First-principles data

[r2SCAN] Ni2Zr3HfGe2Si2 (Cm): shortest distance from Zr to its first shell of neighbours = 2.720 Å, longest distance from Zr to its first shell of neighbours = 3.431 Å
[r2SCAN] Ni4Ti2ZrHfSi4 (Cm): shortest distance from Zr to its first shell of neighbours = 2.698 Å, longest distance from Zr to its first shell of neighbours = 3.390 Å
[HSE06] ZrHfMg2N4 (P2/m): shortest distance from Zr to its first shell of neighbours = 2.208 Å, longest distance from Zr to its first shell of neighbours = 2.211 Å
[r2SCAN+D3(BJ)] PtTiZr2Se8 (P2/m): shortest distance from Zr to its first shell of neighbours = 2.647 Å, longest distance from Zr to its first shell of neighbours = 2.695 Å
[r2SCAN] Zr2HfO (C2): shortest distance from Zr to its first shell of neighbours = 2.265 Å, longest distance from Zr to its first shell of neighbours = 2.291 Å
[r2SCAN] ZrCu (Cm): shortest distance from Zr to its first shell of neighbours = 2.664 Å, longest distance from Zr to its first shell of neighbours = 3.340 Å